Simulation summary

When ordered Cd₀.₄Zn₀.₆S₀.₄Se₀.₆ (Imm2) is calculated with HSE06, the atomic volume is 24 Å^3/atom. When SnSb2Se2Te2 (I-4m2) is calculated with PET-OMat-S (machine-learned potential), the atomic volume is 31 Å^3/atom. When TiMo₂S₈ (P3̄m1) (under 2 GPa) is calculated with r2SCAN+D3(BJ), the a-axis length is 7.035 angstrom, the lattice constant c is 5.622 angstrom, the mass density is 3.420 g/cm^3, the average nearest-neighbor distance is 2.183 angstrom, the shortest Ti–X distance (X in the first shell) is 2.377 angstrom and the longest center-to-vertex distance in the Ti coordination polyhedron is 2.377 angstrom. We ran PBEsol on Mn₃Si (Pm3̄n) and found that its magnetic moment per atom is 0.4 μ_B/atom. When PdNi₂Au₂In (P3m1) is calculated with SevenNet-l3i5 (machine-learned potential), the ΔHf is -0.1 eV atom⁻¹. When ScNi₂InN (P4/mmm) is calculated with r2SCAN, the atomic volume is 14 Å^3/atom. When Pb₂ZnTcO₆ (I4/m) is calculated with MACE-MPA-0 (machine-learned potential), the atomic volume is 13 Å^3/atom. We ran vdW-DF-cx on CaSnS₂ (P4/nmm) (relaxed from the Pmn2_1 phase) and found that its Hill shear modulus is 32.83 GPa, its Young's modulus (Voigt–Reuss–Hill average) is 82.81 GPa, its C11 is 107.1 GPa, its C12 is 52.55 GPa and its C13 is 16.43 GPa. When Ti₃STe₅ (P3m1) is calculated with HSE06+D3(BJ) (remark: doubtful: it includes the strain energy of another functional's geometry), the ΔHf is -0.9 eV atom⁻¹. When Ca₂Ag₅Al₂ (P4/mmm) is calculated with rSCAN (remark: doubtful: it includes the strain energy of another functional's geometry), the ΔHf is -0.2 eV atom⁻¹. When 4H(a)-TaSe₂ (strained +3.6% in shear between [11̄00] and [0001]) is calculated with rev-vdW-DF2, the density of states N(E) averaged over approximately EF ± 0.4 eV is 0.680 states/eV per atom. When ordered Ga₀.₄Al₀.₆N (Imm2) (strained +6.75% in shear between [001] and [100]) is calculated with PBEsol, the hole conductivity effective mass (directional harmonic mean) is 0.592 mₑ, the strain energy is 25.64 meV atom⁻¹ and the σ_shear is 11.23 GPa. We ran PBEsol on ordered Cd₀.₇₅Mg₀.₂₅S₀.₂₅Se₀.₇₅ (P3m1) and found that its me* is 0.10 mₑ. When Cd₃Y₄Fe₂ (P2/m) (non-spin-polarized) is calculated with r2SCAN, the density of states N(E) averaged over approximately EF ± 0.4 eV is 0.878 states/eV per atom. We ran r2SCAN on FeAu (Pm-3m) (remark: not the ground state; doubtful) and found that its density of states N(E) averaged over approximately EF ± 0.2 eV is 0.821 states/eV per atom, its average vF is 4.608 10⁵ m/s, its spin polarization near the Fermi level is -69.12 % and its relative total energy (P4/mmm phase taken as zero) is 94.07 meV atom⁻¹. We ran PBEsol on FeMnPtPd₂Ni₃ (Pm) (under 6 GPa) and found that its longest center-to-vertex distance in the Fe coordination polyhedron is 2.690 angstrom and its change in cell volume is -2.658 %.